compound & space group & system & measured & theory & remark & result \\
\hline
ordered NiTe0.25S0.25Se1.5 & Cm & - & - & r2SCAN+D3(BJ) & - & average distance from Te to its 3 nearest neighbors 2.521 Å; average distance from S to its 3 nearest neighbors 2.279 Å \\
TaMoS3Se & Pmc21 & nanosheet, layer count 2 & - & MS0 & - & density of states N(E) averaged over approximately E_F ± 0.2 eV 0.387 states/eV per atom \\
LaZnSi & I41md & (110) surface, 7.5 Å film & - & OFR2 & doubtful: it includes the strain energy of another functional's geometry & surface energy σ 1.2 J m⁻² \\
AlBAs2 & P1 & - & - & HSE & - & calculated width of the largest electronic gap close to E_F 1.315 eV; calculated energy gap between occupied and unoccupied states 1.315 eV \\
ScIn2N3(010) surface & Immm & 9.3 Å thick layer & - & r²SCAN & - & conduction band minimum below the vacuum level 3.2 eV \\
ordered CdS0.75Te0.25(11-20) surface & R3m & 10.6 Å thick layer & - & HSE & - & conduction band minimum below the vacuum level 4.0 eV \\
MgNiSn2 & Cmmm & Pd_Ni, 1-in-9 replacement & - & r²SCAN & - & substitutional energy -0.8 eV \\
Co3Pd4Ni & P-6m2 & - & - & GGA-PBEsol & - & formation energy per atom 0.1 eV/atom \\
Ti2InS(11-20) surface & R3m & 8.4 Å thick layer & - & r²SCAN & - & density of states N(E) averaged over approximately E_F ± 0.2 eV 0.784 states/eV per atom \\
CsPSSe2(110) surface & Immm & 5.7 Å thick layer & - & r²SCAN & - & ionization potential 5.2 eV \\
HfTiGe(001) surface & I4/mmm & 14.7 Å thick layer & - & GGA-PBEsol & - & surface energy σ 2.0 J m⁻² \\
HfMo2Ti2S5Se5 & Cm & - & - & rVV10 & - & magnetic moment 0.0 μB/atom \\
Ti3IrO & Cmcm & (110) surface, 5.7 Å film & - & r²SCAN & doubtful: the cells may differ in a second way, such as a distortion that only some of them made, so their differences needn't come from the stated change & E_vac − E_F 2.9 eV \\
Co2AuS4 & I41/amd & - & - & GGA-PBEsol & - & density of states N(E) averaged over approximately E_F ± 0.4 eV 0.452 states/eV per atom \\
LaHCl2 & R3m & - & - & PET-OMAD-S+D3(BJ) (machine-learned potential) & - & incompressibility 41 GPa \\
MgLaPdSi2 & I-4m2 & neutral Mg_Pd, 25 atoms/cell & - & r²SCAN & - & density of states N(E) averaged over approximately E_F ± 0.4 eV 0.258 states/eV per atom \\
Nb3CN2(001) surface & Immm & 4.7 Å thick layer & - & PET-OMat-S (machine-learned potential) & - & surface energy σ 1.7 J m⁻² \\
L12 CoPt3 & - & Au_Pt, 1-in-24 replacement & - & rVV10 & doubtful & net magnetic moment of the simulation cell (spin only) 21.94 μB \\
YCuZn(10-10) surface & P-62m & 12.2 Å thick layer & - & GGA-PBEsol & doubtful & density of states N(E) averaged over approximately E_F ± 0.2 eV 0.913 states/eV per atom \\
RbScO2 & I-42d & (110) surface, 6.3 Å film & - & r²SCAN & - & ionization potential 4.5 eV \\
Ti2Ni2Ga & P4/mbm & - & - & r²SCAN & - & calculated E_g 0.0 eV \\
Mn(010) surface & Cmcm & 13.7 Å thick layer & - & HSE & doubtful: it includes the strain energy of another functional's geometry & surface energy σ 3.3 J m⁻² \\
Fe2Al3Si & Fd-3m & - & - & SCAN & - & density of states N(E) averaged over approximately E_F ± 0.4 eV 0.532 states/eV per atom \\
PtTe & R-3m & - & a = 3.963, c = 19.983 Å (ZrCl type, monoclinic structure described in idealised rhombohedral symmetry, hexagonal axes) & r2SCAN+rVV10 & - & a-axis length 3.965 Å; lattice parameter c 20.22 Å \\